DFT results

1. HgRh2Se4 (Fd-3m), antisite Se on the Hg sublattice: r2SCAN with HSE06 band edges (remark: further charges may be stable) (2+/0) charge transition level above the VBM 0.11 eV, (2+/0) charge transition level below the CBM 0.84 eV
2. BaCrO8P2(100) surface (C2/m), terminated by O over O, from the bulk band edges: HSE06 hybrid DFT valence band maximum below the vacuum level 8.55 eV